When ordered La3Zn1.5Cd0.5 (Amm2) is calculated with r2SCAN meta-GGA, the mean bond length at the Cd site for 8-fold coordination is 3.314 Å.